Calculated properties

According to r²SCAN, monoclinic AlGaBa (space group C2) has a plasma frequency of 3.11 eV, an rms electron group velocity at EF of 6.35 ×10⁵ m/s, a figure of merit ρ0λ of 33.0 ×10⁻¹⁶ Ω m², a minimum plasma energy ħω_p of 2.62 eV, a maximum plasma energy ħω_p of 3.63 eV and a figure of merit ρλ along the optimal transport axis of 23.7 ×10⁻¹⁶ Ω m².
According to r²SCAN, cubic AlMoV₆ (space group Pm3̄) has a plasma frequency of 2.78 eV, an rms electron group velocity at EF of 2.05 ×10⁵ m/s and a figure of merit ρ0λ of 14.0 ×10⁻¹⁶ Ω m².
According to r²SCAN, CrCoRh (space group Cmcm) has a plasma frequency of 2.41 eV, an rms electron group velocity at EF of 1.81 ×10⁵ m/s, a figure of merit ρ0λ of 17.0 ×10⁻¹⁶ Ω m², a minimum plasma energy ħω_p of 2.12 eV, a maximum plasma energy ħω_p of 2.72 eV and a figure of merit ρλ along the optimal transport axis of 13.3 ×10⁻¹⁶ Ω m².
At the r²SCAN level, tetragonal ordered Zr₂.₅Ti₀.₅Pd₂ (space group P4/mmm) shows a plasma frequency of 3.87 eV, an rms electron group velocity at EF of 3.55 ×10⁵ m/s, a figure of merit ρ0λ of 12.6 ×10⁻¹⁶ Ω m², a minimum plasma energy ħω_p of 2.45 eV, a maximum plasma energy ħω_p of 4.41 eV and a figure of merit ρλ along the optimal transport axis of 9.72 ×10⁻¹⁶ Ω m².